Computed values

Formula	Case	Theory	Remark	Result
D513 Ni2Al3(11-20) with a flat, clean surface	1×1 surface unit cell	r2SCAN + Boltzmann transport	this method missed its lab check on pure metals	1 - p (0 for a specular surface) 0.084; current-direction-averaged slope of film resistivity versus inverse thickness per surface, thick-film limit 2.55 μΩ cm nm; dρ/d(1/t) per surface in the thick-film limit, J ∥ [0001] 2.51 μΩ cm nm; dρ/d(1/t) per surface in the thick-film limit, J ∥ [11̄00] 2.60 μΩ cm nm; unrelaxed 1 − p, with p the Fuchs specularity parameter (0 for specular reflection) 0.096; slope of film resistivity versus inverse thickness per surface, thick-film limit, if surface scattering were fully diffuse 30.41 μΩ cm nm
(1̄11) facet of monoclinic HfO₂ hydroxylated to 2.3 terminal and 2.3 bridging OH sites per nm²	band of the O-H stretch of OH bonded to two Hf (one mode per cell) at the reacting site before the step O-HfCl3* + H2O → O-HfCl2(OH)* + HCl (earlier: HfCl4 binds at O-H and loses Cl as HCl), slab model with a cell area of 1.3 nm²	PBEsol	-	mean bond length ⟨r⟩ of the stretching bonds 0.974 Å
reaction Ti(N(CH3)2)CpN* + H* → TiCpN* + HN(CH3)2* on N/Ti-terminated TiN(100)	-	rev-vdW-DF2	the saddle is only one stage's, and another may be higher; DFT didn't follow the whole path	dTS(Ti-N), breaking bond 4.01 Å; transition-state N–H distance for the bond being formed 1.03 Å; ν_imag of the transition state (magnitude, slab frozen) 121 1/cm; net charge on the adsorbate at the saddle point (Bader partitioning) -0.38 e; zero-point energy correction to the forward activation energy 0.12 eV
bare C54-TiSi2(001)	reaction MoO2Cl2 → MoOCl2* + O* at a full inhibitor layer of pyridine (bound by pyridine → C5H4N* + H*; 3.8 per nm²), 1.57 nm² cell	optB88-vdW//r2SCAN+rVV10	not checked against measurements; the slab has a lower form	final-state energy with products adsorbed, relative to reactants at infinite separation -1.99 eV
reaction Ru(C2H5)Cp(CO)2* → Ru(CH3CH)Cp(CO)2* + H* on Ru(0001) precovered with 5.0 O per nm²	periodic surface cell of 1.59 square nanometres	RPBE//rev-vdW-DF2	-	transition-state level on the energy profile, with the gas-phase reactant as zero 0.99 eV; transition-state destabilisation relative to the clean surface, both energies referenced to the gas (positive = less stable) 0.87 eV
CH₃CCHC(CH₃)O* → CH₃CCHCCH₃* + O* on Al/Rh-terminated RhAl(110)	-	rev-vdW-DF2	not checked against measurements	ΔrE for separately adsorbed species -0.31 eV
pristine Cu(111)	reaction Ru(dmbd)(CO)3 → Ru(CO)3* + dmbd* (Ru(dmbd)(CO)3 = tricarbonyl(2,3-dimethylbutadiene)ruthenium) at a full inhibitor layer of 3-hexyne (bound by hexyne → C6H9* + ½ H2; 2.7 per nm²), less one molecule per cell,, 1.48 nm² supercell, gas pressure 10 Pa	transition-state theory on optB88-vdW//r2SCAN+rVV10	not checked against measurements; an unconfirmed saddle; the inhibitors move aside, over an unknown barrier; with estimated vibrations	Arrhenius activation energy Ea with the adsorbed state as initial state, T = 250 °C 1.44 eV; log10 of the first-order rate constant for reaction of the adsorbed species, in s⁻¹, at 250 °C -2.8; decadic logarithm of the reverse reaction rate constant, k in s⁻¹, at 250 °C -2.7; lg(rf / s⁻¹) per site, reverse reaction excluded, T = 250 °C -8.3
amorphous SiO₂ film surface with an areal OH density of 4.1/nm²	reaction [C2H3O2]* + AlMe3 → Me* + [C2H3O2]AlMe2 (AlMe3 = trimethylaluminium) at a full inhibitor layer of acetic acid (bound by AcOH + OH* → C2H3O2* + H2O; 3.4 per nm²), less one molecule per cell,, 1.45 nm² periodic slab model	ωB97M-V//r2SCAN+rVV10	not checked against measurements; from a constrained structure, not a true saddle; one patch of a glass that a learned potential made; the slab has a lower form	transition-state level, with the zero of energy at the separated reactants -0.01 eV; activation barrier from the adsorbed state 1.09 eV